## ordered MoSe<sub>0.5</sub>Te<sub>1.5</sub> [P2/m, no. 10], ultrathin sheet, 2 ML
r²SCAN+rVV10 results
EA: 4.15 eV

## Bi5 Sb1 Se2 Te7 [Cm, no. 8], ultrathin sheet, 1-layer
r²SCAN+D3(BJ) results
EA: 4.43 eV

## (010)-oriented Cd3 Mg2 S1 Te4 surface [Cm, no. 8], 4.5-Å-thick slab
WC results
EA: 3.22 eV

## (100)-oriented rubidium silver bismuth chloride surface [I4/m, no. 87], 14.6-Å-thick slab
DFT-r2SCAN results
EA: 3.69 eV

## Ge6SiC [R3m], (11-20) surface, 7.6 Å film
HISS results
remark: doubtful: this k-mesh is coarse for a metal
EA: 4.52 eV

## (11-20)-oriented potassium hexafluoroarsenate surface [R-3m, no. 166], 11.2-Å-thick slab
HISS results
EA: 2.81 eV

## (010)-oriented As1 N1 Sr2 Zn1 surface [P2<sub>1</sub>/m, no. 11], 4.0-Å-thick slab
N12-SX results
EA: 1.66 eV

## (100)-oriented ordered Si<sub>0.5</sub>Ge<sub>0.5</sub> surface [Pmma, no. 51], 7.8 Å film with H-terminated surfaces
DFT-PBEsol results
EA: 3.51 eV